Formula & Symmetry & Case & Functional & Remark & Result \\
\hline
ZrNb5C6 & C2/m & (131)-oriented surface & r2SCAN meta-GGA & - & surface energy γ 1.59 J/m^2 \\
Ba3Pd4As4 & Pmmm & - & r2SCAN meta-GGA & - & D_calc 7.28 g/cm³; energy above the lowest-energy combination of other phases 0 meV atom⁻¹; E_coh 4.06 eV per atom; DOS at the Fermi level 0.31 per eV per atom \\
Ca4GdSe5 & I4/m & temperature: 300 & r2SCAN meta-GGA & without scattering by electrons or spins; metallic, and in good metals electrons carry most of the heat; the lattice part leaves out scattering by electrons, so may be too high & largest principal value of the r2SCAN BTE lattice thermal conductivity tensor at room temperature 11.99 W/m·K; Tr(κL)/3 of the isotopically pure material at room temperature (BTE, r2SCAN functional) 10.42 W/m·K; κph,a (300 K, r2SCAN BTE) 8.69 W/m·K; κL along b at room temperature (r2SCAN, phonon BTE) 8.69 W/m·K; κL,c(300 K) from DFT (r2SCAN) + phonon BTE 11.99 W/m·K \\
HfMo2O8 & P-3m1 & - & HSE06 hybrid DFT & - & computed band-gap energy 4.79 eV \\